First-principles data

compound  case  method  remark  result
bare Ru(0001) surface  reaction Si(nPr)(OMe)3 → C6H15O3Si* + H* (by C-H scission; Si(nPr)(OMe)3 = trimethoxy(propyl)silane), surface cell area 1.01 nm², p = 10 Pa  transition-state theory on r2SCAN+rVV10  this method missed its lab check on sticking probabilities; with estimated vibrations  Arrhenius activation energy for reaction from the adsorbed state (250 °C) 0.33 eV; base-10 logarithm of the Arrhenius A factor for reaction from the adsorbed precursor state in s⁻¹ at 250 °C 11.0; log10 of the first-order rate constant for reaction of the adsorbed species, in s⁻¹, at 250 °C 7.8; log10 of the reverse rate constant in s⁻¹ at 250 °C 3.2; log10 of the fraction of impinging molecules that react at 250 °C 0.0
dried amorphous SiO2, with strained, exposed Si and 1.4 free OH per nm²  reaction O-H* + HfCl4 → O-HfCl3* + HCl at a full inhibitor layer of butanethiol (bound by BuSH → C4H9S* + H*; 0.7 per nm²), 1.45 nm² cell, gas at 10 Pa  transition-state theory on rev-vdW-DF2//r2SCAN+rVV10  not checked against measurements; one patch of a glass that a learned potential made; the slab has a lower form; with estimated vibrations  Arrhenius activation energy for reaction from the adsorbed state (250 °C) 0.64 eV; log10 of the first-order rate constant for reaction of the adsorbed species, in s⁻¹, at 250 °C 7.0; log10 of the reverse rate constant in s⁻¹ at 250 °C 12.1; log10 of the fraction of impinging molecules that react at 250 °C -3.0
amorphous HfO2 surface with an OH density of 6.7 nm⁻²  reaction [C4H7O2]* + HfCp(NMe2)3 → NMe2* + [C4H7O2]Hf(C5H5)(NMe2)2* (HfCp(NMe2)3 = (cyclopentadienyl)tris(dimethylamido)hafnium) at a full inhibitor layer of butanoic acid (bound by nPrCOOH + OH* → C4H7O2* + H2O; 5.0 per nm²), surface cell area 1.19 nm², p = 10 Pa  transition-state theory on r2SCAN+rVV10  not checked against measurements; from a constrained structure, not a true saddle; one patch of a glass that a learned potential made; with estimated vibrations  Arrhenius activation energy for reaction from the adsorbed state (250 °C) 4.00 eV; base-10 logarithm of the Arrhenius A factor for reaction from the adsorbed precursor state in s⁻¹ at 250 °C 8.1; log10 of the first-order rate constant for reaction of the adsorbed species, in s⁻¹, at 250 °C -30.4; log10 of the fraction of impinging molecules that react at 250 °C -43.1
bare TiN(100)  reaction [C4H9S]* + Hf(NMe2)4 → NMe2* + [C4H9S]Hf(NMe2)3 (Hf(NMe2)4 = tetrakis(dimethylamido)hafnium) at a full inhibitor layer of butanethiol (bound by BuSH → C4H9S* + ½ H2; 5.6 per nm²), less one molecule per cell,, 1.78 nm² cell, gas at 10 Pa  transition-state theory on rev-vdW-DF2//r2SCAN+rVV10  not checked against measurements; from a constrained structure, not a true saddle; its electronic state is in doubt; the reference layer relaxed to a lower form; with estimated vibrations  Arrhenius activation energy for reaction from the adsorbed state (250 °C) 3.55 eV; log10 of the first-order rate constant for reaction of the adsorbed species, in s⁻¹, at 250 °C -26.4